First-principles data

Crystal, Space group, System, Theory, Remark, Energy of substitution [eV]
magnesium hexafluorostannate, "R-3, rhombohedral", "Si_Sn defect, on 1 of 4 sublattice sites", hybrid DFT (HSE06), -, -3.25
Al₅InP₄Sb₂, "P1, triclinic", "As_P defect (site 2 of 4), on 1 of 12 sublattice sites", TM, doubtful: it includes the strain energy of another functional's geometry, 0.12
Sn₅Ge₂Si₅, "P1, triclinic", "Pb_Sn defect (site 1 of 5), on 1 of 10 sublattice sites", revTPSS, doubtful: it includes the strain energy of another functional's geometry, 0.81
Al₆C₃N₂, "R-3m, rhombohedral", "Ir_Al defect (next to 1 N), on 1 of 24 sublattice sites", hybrid DFT (HSE06), doubtful: it includes the strain energy of another functional's geometry, 4.69
HgCd₃Se₂Te₂, "Cmm2, orthorhombic", "Sb_Te defect, on 1 of 8 sublattice sites", LAK, doubtful: it includes the strain energy of another functional's geometry, 1.57
NbHf₄C₅, "R-3m, rhombohedral", "P_C defect (site 3 of 3), on 1 of 20 sublattice sites", DFT (r2SCAN), -, 0.98
Al₃ZnPd₄La₂, "C222, orthorhombic", "Ge_Al defect (4-fold site), on 1 of 9 sublattice sites", MACE-MPA-0 (machine-learned potential), doubtful, -0.08
TiAu9, C2/m, "In substituting for Au (site 2 of 5), 1 in 27", MACE-MPA-0 (machine-learned potential), -, -0.37
YPt6Ga, P4/mmm, "Pd substituting for Pt (next to 2 Ga, 8 Pt and 2 Y), 1 in 24", PET-OMat-S (machine-learned potential), -, 0.03
PtHfSi, "Pnma, orthorhombic", "Mn_Si defect, on 1 of 8 sublattice sites", DFT (PBEsol), -, 2.65
Al₉Ag₂Ca₃, "C2/m, monoclinic", "Hg_Al defect (8-fold site), on 1 of 18 sublattice sites", hybrid DFT (HSE06), -, -0.16
Hf2ZrSe2Te4, P3m1, "P substituting for Se (next to 3 Zr), 1 in 8", rVV10, -, 1.21
Hf4Ir3Cu, Pmm2, "Ni substituting for Cu, 1 in 4", DFT (PBEsol), -, -0.59
AlSc₄YN₆, "Pmmm, orthorhombic", "Pb_Sc defect (site 1 of 2), on 1 of 8 sublattice sites", DFT (PBEsol), -, 6.59
ZnSe, P42/mnm, "P substituting for Se, 1 in 16", DFT (r2SCAN), -, 2.20
Al₃In₂BAs₆, "Cm, monoclinic", "Si_In defect (site 2 of 2), on 1 of 6 sublattice sites", PET-MAD-S 1.6 (machine-learned potential), -, 0.35